{"formula": "olivine-type cobalt(III) phosphate", "case": "evaluated at temperature T = 300 K", "xc": "r2SCAN+U", "size of cubic forces relative to harmonic forces in per cent for classical thermal motion": 13, "four-phonon share of heat-carrying phonon scattering in per cent": 5, "Wigner coherence term as a percentage of total κ_L": 5}